[PET-MAD] Ti3SnO (No. 221), (100) facet: adsorption energy of whole NH3 by a learned potential, which relaxed the structures = -0.76 eV
[PET-MAD] LaGe (No. 62), (001) facet: adsorption energy of whole NH3 by a learned potential, which relaxed the structures = -0.85 eV
[PET-MAD] CaLaNi2Si2 (No. 164), (10-12) facet: adsorption energy of whole NH3 by a learned potential, which relaxed the structures = -0.82 eV
[PET-MAD] LaMgNi2Ge2 (No. 164), (10-12) facet: adsorption energy of whole NH3 by a learned potential, which relaxed the structures = -0.94 eV